Simulation summary

r2SCAN gives the recoil ejection of HfF from the surface of originally bare monoclinic HfO₂(-111) on which O has been replaced by 2 F at 1.5 per nm² (whole HfF group kicked away from the surface along its normal, ligands shared with neighbours included, 6 Hf-O and 1 F-Hf surface bonds, Hf 1.93 Å below the topmost atom, 1.31 nm² slab cell at 0 K) (remark: not checked against measurements) a single-point removal energy of neutral HfF with no geometry optimization of 21.46 eV.